Calculations on the Cl-P complex formed by replacing two Cu atoms with one Cl and one P in Cu (copper) (Fm-3m) (108-site supercell, 3.09 Å apart, on lattice sites 2.53 Å apart, sharing no host neighbours) with r2SCAN meta-GGA yield a relaxation volume difference ΔΩ_rel (pair minus sum of isolated defects) of 0.8 Å3, a greatest distance moved by a host atom of 0.15 Å, a Cl Bader charge of -0.61 e, a shortest Cl-Cu interatomic distance of 2.34 Å, an off-center displacement of Cl of 0.34 Å and a P Bader charge of -0.57 e. Calculations on the complex formed by two interstitial hydrogen atoms in Al (aluminum) (Fm-3m) (108-site cell, pair separation 4.00 Å, no common host neighbours, 4 Al neighbours per H) with r2SCAN meta-GGA yield a relaxation volume difference ΔΩ_rel (pair minus sum of isolated defects) of 0.0 Å3, a greatest distance moved by a host atom of 0.12 Å, a H Bader charge of -1.17 e and a shortest H-Al interatomic distance of 1.85 Å.